Simulation summary

According to RPBE, Bi2P2Se3 [R-3m] has a minimum optical phonon frequency ω_min at the Γ point (imaginary modes negative) of -39.68 cm-1.
At the r²SCAN0 level, Pb2ZrTiO6 [R3m] shows a calculated minimum direct band gap of 5.362 eV.
According to DFT-r2SCAN, In2Mn2Ga2O9 [Pbam] has a magnetization M of 0.40 Bohr magnetons per atom.
At the PET-MAD-S 1.6 (machine-learned potential) level, an atomically thin sheet of WS2 (+1.5% biaxial strain in its plane) shows a minimum optical phonon frequency ω_min at the Γ point (imaginary modes negative) of 256.0 cm-1.